Computed values

| compound | functional | remark | Schottky barrier to the conduction band [eV] | Schottky barrier to the valence band [eV] |
|---|---|---|---|---|
| P63/mmc Zr(0001)/Pnma LaYO3(110), coincidence cell 4 | r2SCAN+rVV10 with HSE06 band edges | this method failed a lab check: a barrier's change between two metals on one substrate | 2.11 | 4.25 |